Computed values

Compound, Symmetry, Case, Method, Result
rhombohedral InNaO2, "R-3m, No. 166", +1.6% (0001) biaxial strain, revPBE+D3, E_strain 4.619 meV atom⁻¹; average in-plane stress (tensile positive) 3.447 GPa
orthorhombic NaGe2N3, "Cmc2_1, No. 36", uniaxially strained by -2.25% along [010], r²SCAN+D3(BJ)-ATM, E_strain 4.162 meV atom⁻¹; stress along the uniaxial loading direction (positive for tension) -4.859 GPa
orthorhombic ZrGe2SiO8, "Cmmm, No. 65", +0.8% (001) biaxial strain, PET-MAD-S 1.6+D3(BJ) (machine-learned potential), E_strain 1.537 meV atom⁻¹; average in-plane stress (tensile positive) 3.101 GPa
ScInGa2N4, Pm, +3% uniaxial strain along [100], DFT (PBE), E_strain 6.685 meV atom⁻¹; stress along the uniaxial loading direction (positive for tension) 5.423 GPa
rhombohedral GaIn4P3Sb2, "R3m, No. 160", -3% (11-20) biaxial strain, LAK, E_strain 18.97 meV atom⁻¹; average in-plane stress (tensile positive) -3.550 GPa
orthorhombic NiRb2Te2, "Immm, No. 71", uniaxially strained by -1% along [010], DFT (PBE), E_strain 0.299 meV atom⁻¹; stress along the uniaxial loading direction (positive for tension) -0.275 GPa
cubic Bi3Y4Sb, "Pm-3m, No. 221", [110]–[001] shear strain: +1.5%, DFT (r2SCAN), E_strain 0.357 meV atom⁻¹; shear stress τ 0.237 GPa
Li2PdH4, I4/mmm, -1.5% biaxial strain in the (001) plane, DFT (r2SCAN), E_strain 1.869 meV atom⁻¹; average in-plane stress (tensile positive) -1.518 GPa